Computed values

Formula  Case  Functional  Remark  Result
amorphous SiO2 with 4.1 OH per nm²  etch step (*O)3Si(OH) + HF(g) + HF(g) → (*O)3SiF + HF(g) + H2O(g) (HF replacing OH, with a second HF as the proton's relay), at a site where one Si atom starts bonded to O at 1.60, O at 1.63, O at 1.64, O at 1.64 Å, 1.45 nm² cell  transition-state theory on ωB97M-V//r2SCAN+rVV10 with a CCSD(T) cluster correction  r2SCAN+rVV10 missed its lab check on barriers; one patch of a glass that a learned potential made; one site of one small amorphous model; the products lie above the transition state; the surface is metastable, as it has a lower form  log10 of the unimolecular rate constant in s⁻¹ at 25 °C, adsorbed state to transition state -3.5; log10 of the unimolecular rate constant in s⁻¹ at 250 °C, adsorbed state to transition state 2.8; log10 of the unimolecular rate constant in s⁻¹ at 600 °C, adsorbed state to transition state 6.0
Si(100) (2×1) surface with two H per dimer, one on each dimer atom  reaction Si-H* + MoOCl4 → Si-MoOCl3* + HCl (ligand exchange on a hydrogen-ended surface), surface cell area 1.18 nm²  transition-state theory on r2SCAN+rVV10  not checked against measurements; a higher saddle may lie on the way; a more strongly bound state lies off this path; the path was followed in a higher electronic state  log10 of the rate coefficient in s⁻¹ for crossing the barrier out of the adsorbed state at 100 °C -1.5; log10 of the rate coefficient in s⁻¹ for crossing the barrier out of the adsorbed state at 200 °C 1.4; log10 of the rate coefficient in s⁻¹ for crossing the barrier out of the adsorbed state at 300 °C 3.3; log10 of the rate coefficient in s⁻¹ for crossing the barrier out of the adsorbed state at 400 °C 4.7